First-principles data

Compound; Symmetry; Method; Result
AuGdBaTe3; Cmcm, orthorhombic; r2SCAN+rVV10; "largest spin moment within a sphere 7.02 μB; mean spin splitting in the top 1 eV of filled states 0.012 eV; mean spin splitting in the bottom 1 eV of empty states 0.005 eV; best other order less best altermagnet 0.0 meV per magnetic atom"
Cu3S2Cl2; P2/m, monoclinic; DFT (r2SCAN); largest spin moment within a sphere 0.15 μB
Ba4NpTa3O12; Im-3m; r2SCAN+U; largest spin moment within a sphere 2.65 μB
Rh3GdC; Pm-3m, cubic; DFT (r2SCAN); largest spin moment within a sphere 7.02 μB
Pd2AgO4; C2/m, monoclinic; DFT (r2SCAN); largest spin moment within a sphere 0.25 μB
MoGd2O6; I41/acd, tetragonal; DFT (r2SCAN); "largest spin moment within a sphere 6.85 μB; best other order less best altermagnet -0.9 meV per magnetic atom"
GaCoY3; C2/m, monoclinic; DFT (r2SCAN); largest spin moment within a sphere 1.14 μB
Cr5TiP3; P21/m, monoclinic; DFT (r2SCAN); largest spin moment within a sphere 2.53 μB